{"formula": "transition state in the aqueous cleavage of the Si-Cl bond of Si(SiH3)3-Cl (a cluster model of silicon after a halogen's etch) by HF", "case": "no further explicit waters, etchant at 1 mol/L, direct path with no adduct; at this point: Si-F forms, Si-Cl breaks and H transfer", "xc": "ωB97M-V/SMD//B3LYP-D4", "bond order (Wiberg) of the Si–Cl linkage to the departing fragment": 0.32, "IAO atomic charge at the Si centre [e]": 0.33, "leaving-chlorine IAO charge [e]": -0.53, "Wiberg bond order of the Si–F bond being formed": 0.21}
{"formula": "intermediate in the aqueous cleavage of the Si-Cl bond of Si(SiH3)3-Cl (a cluster model of silicon after a halogen's etch) by acid hydrolysis with H3O⁺", "case": "2 further explicit waters, etchant at 1 mol/L, associative path; at this point: adduct", "xc": "ωB97M-V/SMD//B3LYP-D4", "bond order (Wiberg) of the Si–Cl linkage to the departing fragment": 0.21, "IAO atomic charge at the Si centre [e]": 0.34, "leaving-chlorine IAO charge [e]": -0.58, "WBI of the newly formed Si–O bond": 0.47}